Simulation summary

At the DFT-r2SCAN level, TaNi2Ga in P4/mmm (on the lattice of VNi2Ga) shows a density of states within about 0.2 eV of the Fermi level of 0.614 states/eV per atom, a mean Fermi velocity of 4.794 10⁵ m/s, a Drude plasma energy (mean over directions) of 6.657 eV, a Drude plasma energy (in the basal plane) of 6.941 eV, a Drude plasma energy (along c) of 6.050 eV and a resistivity times mean free path, ρλ (mean over directions) of 6.698 10⁻¹⁶ Ω m². According to DFT-HSE06, GaZn2La3 in P4/mmm, tetragonal has a density of states within about 0.2 eV of the Fermi level of 0.906 states/eV per atom, a shear modulus (Hill average) of 25.75 GPa, a Young's modulus (Hill average) of 65.59 GPa, an elastic constant C11 of 69.92 GPa, an elastic constant C12 of 38.73 GPa and an elastic constant C13 of 35.93 GPa. According to r2SCAN+D3(BJ)-ATM, CuTa5 in Cmmm, orthorhombic has a density of states within about 0.2 eV of the Fermi level of 0.632 states/eV per atom. According to rev-vdW-DF2, MoNb2 in Cmcm, orthorhombic has a density of states within about 0.2 eV of the Fermi level of 0.823 states/eV per atom. According to LAK, PtNiHf6 in Pm-3, cubic has a density of states within about 0.2 eV of the Fermi level of 1.121 states/eV per atom. According to AM05, SnSiGe2 in R3m (+1.5% biaxial strain in the (0001) plane) has a density of states within about 0.2 eV of the Fermi level of 0.050 states/eV per atom, an energy relative to the unstrained cell of 4.761 meV/atom and a mean in-plane stress, positive in tension of 2.022 GPa. According to HSE06+D3(BJ), PtTiS2Se2 in P-3m1, trigonal (at 1.5 GPa) has a density of states within about 0.2 eV of the Fermi level of 0.094 states/eV per atom. According to DFT (LDA), Zn2GaGe in R3m, rhombohedral (in the GaAl2Ge lattice) has a density of states within about 0.2 eV of the Fermi level of 0.387 states/eV per atom and a mean Fermi velocity of 11.02 10⁵ m/s. According to DFT (LDA), Zn2AuTi in F-43m, cubic has a density of states within about 0.2 eV of the Fermi level of 0.486 states/eV per atom and a mean Fermi velocity of 4.087 10⁵ m/s. At the DFT-PBEsol level, B19 WIr in Pmma (-2.25% biaxial strain in the (010) plane) shows a density of states within about 0.2 eV of the Fermi level of 0.582 states/eV per atom, a mean Fermi velocity of 5.962 10⁵ m/s, an energy relative to the unstrained cell of 37.88 meV/atom and a mean in-plane stress, positive in tension of -19.01 GPa. At the v2-sregTM level, Sn2V6O in P-3m1, trigonal shows a density of states within about 0.2 eV of the Fermi level of 0.628 states/eV per atom. At the DFT-r2SCAN level, ScNbC2 in R-3m shows a density of states within about 0.2 eV of the Fermi level of 0.138 states/eV per atom, a Drude plasma energy (mean over directions) of 3.411 eV, a Drude plasma energy (in the basal plane) of 3.474 eV, a Drude plasma energy (along c) of 3.282 eV, a resistivity times mean free path, ρλ (mean over directions) of 27.64 10⁻¹⁶ Ω m² and a resistivity times mean free path, ρλ (in the basal plane) of 26.69 10⁻¹⁶ Ω m². At the DFT-HSE06 level, AuAg in P4/nmm (remark: doubtful: the k-mesh, or the interpolation on it, may be too coarse) shows a density of states within about 0.2 eV of the Fermi level of 0.196 states/eV per atom and a mean Fermi velocity of 14.12 10⁵ m/s. According to DFT-PBEsol, Ba2CuZn in R3m (at 3 GPa) has a density of states within about 0.2 eV of the Fermi level of 0.846 states/eV per atom and a mean Fermi velocity of 3.837 10⁵ m/s. At the LDA (VWN) level, PtMoTe4 in P-3m1, trigonal shows a density of states within about 0.2 eV of the Fermi level of 0.689 states/eV per atom, a spin polarisation near the Fermi level of 9.02 % and a largest spin moment on one atom of 0.122 μB. According to DFT-PBEsol, Ba2ScHfO6 in Fm-3m has a density of states within about 0.2 eV of the Fermi level of 0.716 states/eV per atom, a shear modulus (Hill average) of 80.55 GPa, a Young's modulus (Hill average) of 204.1 GPa, an elastic constant C11 of 283.8 GPa, an elastic constant C12 of 76.72 GPa and an elastic constant C44 of 68.03 GPa.